Task: estimate the PET-OMat-S (machine-learned potential) result for HfIrSn [F4̄3m].
Answer: wavenumber of the lowest-lying optical phonon at the Brillouin zone centre (negative if imaginary) 121.1 cm⁻¹

Task: estimate the MACE-MPA-0 (machine-learned potential) result for a neutral vacant Sr site (site 2 of 2) in Sr₂CaSnTe₄ [P2/m] (32-atom host supercell, chemical potentials taken from the elemental phases).
Answer: defect formation energy 3.9 eV

Q: What does PBEsol give for a neutral Ga-on-Rh antisite defect (8-fold site) in CrRh₄Ga₃ [R3̄m] (32-atom host supercell, chemical potentials taken from the elemental phases)?
A: The defect formation energy is 1.9 eV.

Task: estimate the HSE06 result for Ti₂V₂ZnAlC₂ [Imm2] (remark: doubtful: it includes the strain energy of another functional's geometry).
Answer: alloy formation enthalpy from the P6̄m2 parent compounds V₄ZnAlC₂ and Ti₄ZnAlC₂ 2.250 meV/atom